Calculated properties

Q: What does r²SCAN with independent particles and HSE06's gap give for Mg2CdTe3 (magnesium cadmium telluride) (Cc) (gap: HSE06, wavelength: 589, thickness: 30)?
A: The spread in the absorption edge across light polarizations is 0.03 eV, the absorption coefficient at 589 nm is 0.00 per μm, the theoretical maximum solar cell efficiency for a film 30 nm thick is 2.06 % and the high-frequency dielectric constant ε∞ in the independent-particle approximation is 5.70.

Task: estimate the r²SCAN+rVV10 with independent particles and HSE06's gap result for ordered ZnSnAs1.5P0.5 (C2) (gap: HSE06, wavelength: 589, thickness: 500).
Answer: spread in the absorption edge across light polarizations 0.07 eV, absorption coefficient at 589 nm 9.06 per μm, theoretical maximum solar cell efficiency for a film 500 nm thick 28.3 % and high-frequency dielectric constant ε∞ in the independent-particle approximation 11.67

Task: estimate the r²SCAN+rVV10 with independent particles and HSE06's gap result for SiTeS (C2/m).
Answer: spread in the absorption edge across light polarizations 0.19 eV, high-frequency dielectric constant ε∞ in the independent-particle approximation 5.89, theoretical maximum solar cell efficiency for a film 500 nm thick 11.1 % and absorption coefficient at 589 nm 0.00 per μm

Q: What does r²SCAN+U with independent particles and r²SCAN+U's gap give for Fe2O5Te (P2_1/c) (gap: own, wavelength: 413, thickness: 200)?
A: The spread in the absorption edge across light polarizations is 0.04 eV, the absorption coefficient at 413 nm is 15.61 per μm, the theoretical maximum solar cell efficiency for a film 200 nm thick is 9.8 % and the high-frequency dielectric constant ε∞ in the independent-particle approximation is 5.45.

Q: What does r²SCAN with independent particles and HSE06's gap give for Cu2BeSiTe4 (I-4)?
A: The spread in the absorption edge across light polarizations is 0.09 eV, the high-frequency dielectric constant ε∞ in the independent-particle approximation is 9.49, the theoretical maximum solar cell efficiency for a film 500 nm thick is 19.0 % and the absorption coefficient at 589 nm is 5.97 per μm.

Task: estimate the r²SCAN with independent particles and HSE06's gap result for Zn2Ti3O8 (zinc titanium oxide) (P6_3mc) (gap: HSE06, wavelength: 450, thickness: 500).
Answer: spread in the absorption edge across light polarizations 0.01 eV, absorption coefficient at 450 nm 0.00 per μm, theoretical maximum solar cell efficiency for a film 500 nm thick 0.0 %, high-frequency dielectric constant ε∞ in the independent-particle approximation 4.80 and reciprocal dispersive power 22.5

Q: What does r²SCAN+U with independent particles and r²SCAN+U's gap give for NiO10Se2V2 (P-1) (gap: own, wavelength: 496, thickness: 200)?
A: The spread in the absorption edge across light polarizations is 0.15 eV, the absorption coefficient at 496 nm is 1.42 per μm, the theoretical maximum solar cell efficiency for a film 200 nm thick is 11.2 % and the high-frequency dielectric constant ε∞ in the independent-particle approximation is 5.71.

Task: estimate the r²SCAN with independent particles and HSE06's gap result for Cu2MgSSiTe3 (Cm).
Answer: spread in the absorption edge across light polarizations 0.13 eV, high-frequency dielectric constant ε∞ in the independent-particle approximation 8.01, theoretical maximum solar cell efficiency for a film 30 nm thick 8.4 % and absorption coefficient at 589 nm 3.04 per μm